First-principles data

Q: What does r2SCAN give for the trigonal Ga16 Mo1 O48 Si15 (11-1) surface [No. 149]?
A: The γ_surf is 1.1 J m-2.